PBEsol predicts that the (100) surface of HfO2 [P42/nmc] (8.9 Å film) has an ionization energy of 5.12 eV. HSE06@PBE predicts that a freestanding sheet of rhombohedral gallium telluride (GaTe) [R3m] (layer count 3) (remark: doubtful) has an ionization energy of 4.93 eV. As measured, GaTe (C2/m) has an ionisation energy of 4.95 eV. HSE06+D3(BJ) gives a (100)-oriented surface of tetragonal AsIn3Sb2 [I-4m2] (thickness t = 9.0 Å) an ionization energy of 4.98 eV. PBE+D3(BJ) gives a freestanding sheet of monoclinic Bi4Sb2Te9 [Cm] (1L) an ionization energy of 5.11 eV.